Computed values

According to AMSET (r²SCAN's bands fitted to HSE06's, with spin-orbit coupling), rock-salt CdS (space group Fm-3m) (temperature: 600, bands: hse06, carriers: holes, doping: 21) has a Seebeck coefficient with 10²¹ holes per cm³ at 600 K by AMSET of 197 μV/K, a peak power factor with holes at 600 K by AMSET of 291.8 μW/(cm K²), a peak power factor with holes at 600 K by AMSET along the best axis of 291.8 μW/(cm K²), a ratio of the best axis's peak power factor with holes at 600 K by AMSET to the worst axis's at that doping of 1.0 and a peak figure of merit with holes at 600 K for an assumed lattice of 3.61.